DFT results

Crystal, Symmetry, System, Theory, Remark, Result, experiment
BaAuZn2Ge, I4mm, -, DFT-PBEsol, -, lowest q = 0 optical phonon frequency ν_opt (minus sign if imaginary) 66.77 1/cm, -
AsSn2Ta6, P-62m, -, PET-MAD-S 1.6 (machine-learned potential), -, lowest q = 0 optical phonon frequency ν_opt (minus sign if imaginary) 73.26 1/cm, -
Cl2LiO4Sb3, Amm2, -, DFT-PBEsol, -, lowest q = 0 optical phonon frequency ν_opt (minus sign if imaginary) 84.28 1/cm; mean high-frequency relative permittivity 5.817; directionally averaged long-wavelength refractive index 2.412, -
CF4, C2/c, pressure: 8 GPa, rVV10, -, lowest q = 0 optical phonon frequency ν_opt (minus sign if imaginary) 95.51 1/cm, -
Cu3HgZn, C2/c, -, PET-OMat-S (machine-learned potential), -, lowest q = 0 optical phonon frequency ν_opt (minus sign if imaginary) 19.35 1/cm, -
TiCoGa2, Cmcm, -, DFT-PBEsol, -, lowest q = 0 optical phonon frequency ν_opt (minus sign if imaginary) 108.9 1/cm, -
ordered SrTe0.8Se0.2, C2/m, -, MACE-MPA-0 (machine-learned potential), -, lowest q = 0 optical phonon frequency ν_opt (minus sign if imaginary) 55.05 1/cm, -
ordered In0.2Al0.8P0.8As0.2, I-4, -, GFN1-xTB (tight binding), -, lowest q = 0 optical phonon frequency ν_opt (minus sign if imaginary) 86.49 1/cm, -
MgNiAgIn, P-42m, -, MACE-MPA-0 (machine-learned potential), -, lowest q = 0 optical phonon frequency ν_opt (minus sign if imaginary) 38.91 1/cm, -
Co3FeNi3, P6_3/m, -, DFT (r2SCAN), -, lowest q = 0 optical phonon frequency ν_opt (minus sign if imaginary) 161.8 1/cm, -
Sr3Mg2Ag2P4, P-3m1, -, DFT-PBEsol, -, lowest q = 0 optical phonon frequency ν_opt (minus sign if imaginary) 57.29 1/cm, -
Ag2Pd3Sn, Cmmm, -, PET-OMat-S (machine-learned potential), -, lowest q = 0 optical phonon frequency ν_opt (minus sign if imaginary) 82.00 1/cm, -
Nb2O7Sr2, C2/m, -, SevenNet-0 (machine-learned potential), -, lowest q = 0 optical phonon frequency ν_opt (minus sign if imaginary) 85.00 1/cm, -
F6NNbO2, C2/m, -, SevenNet-l3i5+D3(BJ) (machine-learned potential), doubtful: it relaxed to a cell whose proportions differ from the given one's by over 8%, lowest q = 0 optical phonon frequency ν_opt (minus sign if imaginary) 37.15 1/cm, -
CuInSiTe4, I-4, -, DFT-PBEsol, -, lowest q = 0 optical phonon frequency ν_opt (minus sign if imaginary) 51.12 1/cm, -
MgSc2Se2Te2, C2, -, PET-MAD-S 1.6 (machine-learned potential), -, lowest q = 0 optical phonon frequency ν_opt (minus sign if imaginary) 48.36 1/cm, -
Li3PSe4, I-42m, -, PET-OMAD-S (machine-learned potential), -, lowest q = 0 optical phonon frequency ν_opt (minus sign if imaginary) 44.51 1/cm, -
Ca2Se4Ti, Cmmm, -, SevenNet-l3i5 (machine-learned potential), -, lowest q = 0 optical phonon frequency ν_opt (minus sign if imaginary) -103.7 1/cm, -
Cu2I6Rh, R-3, -, rVV10, -, lowest q = 0 optical phonon frequency ν_opt (minus sign if imaginary) 36.07 1/cm, -
In6MoO12, R-3, -, r2SCAN+D3(BJ), -, lowest q = 0 optical phonon frequency ν_opt (minus sign if imaginary) 71.42 1/cm; mean high-frequency relative permittivity 5.179; directionally averaged long-wavelength refractive index 2.276; linear birefringence (e-ray index minus o-ray index) -0.082, -
beta-B2BaO4, -, uniaxial strain ε = -2% along [0001], DFT-PBEsol, -, lowest q = 0 optical phonon frequency ν_opt (minus sign if imaginary) 59.32 1/cm; mean high-frequency relative permittivity 2.908; directionally averaged long-wavelength refractive index 1.705; linear birefringence (e-ray index minus o-ray index) -0.133, "unstrained B2BaO4 (R3c): refractive index 1.67 (single crystal); unstrained B2BaO4 (β, R3c): size of the birefringence 0.1126 (single crystal)"
C2TaTi3Zn2, P3m1, -, DFT-PBEsol, -, lowest q = 0 optical phonon frequency ν_opt (minus sign if imaginary) 62.55 1/cm, -
AuBaP, I-4m2, -, HISS, -, lowest q = 0 optical phonon frequency ν_opt (minus sign if imaginary) 47.86 1/cm, -
C8H6I4, P-1, -, r2SCAN+D4, -, lowest q = 0 optical phonon frequency ν_opt (minus sign if imaginary) 25.29 1/cm; mean high-frequency relative permittivity 3.826; directionally averaged long-wavelength refractive index 1.956, -
Ag3Fe, Pm-3m, -, PET-OMat-S (machine-learned potential), not the ground state, lowest q = 0 optical phonon frequency ν_opt (minus sign if imaginary) 99.37 1/cm, -
Ca2O8Si3, C2/m, -, SevenNet-l3i5 (machine-learned potential), -, lowest q = 0 optical phonon frequency ν_opt (minus sign if imaginary) 96.27 1/cm, -
HgMg6Te7, I-4m2, -, MACE-MPA-0 (machine-learned potential), -, lowest q = 0 optical phonon frequency ν_opt (minus sign if imaginary) 21.95 1/cm, -
Al5As6In2Sb, R3m, -, PET-MAD-S 1.6 (machine-learned potential), -, lowest q = 0 optical phonon frequency ν_opt (minus sign if imaginary) 29.54 1/cm, -
Al2GaMg2, P2/m, -, PET-MAD-S 1.6 (machine-learned potential), -, lowest q = 0 optical phonon frequency ν_opt (minus sign if imaginary) 58.39 1/cm, -
BiGa4P3, I-42m, -, DFT-PBEsol, -, lowest q = 0 optical phonon frequency ν_opt (minus sign if imaginary) 65.33 1/cm; E_onset (α = 10 μm⁻¹) 1.627 eV; 589 nm reflectivity 43.94 %; index of refraction at 589 nm 4.491; extinction coefficient κ (λ = 589 nm) 1.375; index of refraction at 193 nm 1.075, -
AgZn2Zr, Fm-3m, -, N12, -, lowest q = 0 optical phonon frequency ν_opt (minus sign if imaginary) 129.4 1/cm; 589 nm reflectivity 48.28 %; index of refraction at 589 nm 3.002; extinction coefficient κ (λ = 589 nm) 2.683; index of refraction at 193 nm 1.592; extinction coefficient κ (λ = 193 nm) 2.605, -
Al3PtAu2, P4/mmm, -, DFT (LDA), -, lowest q = 0 optical phonon frequency ν_opt (minus sign if imaginary) 32.13 1/cm, -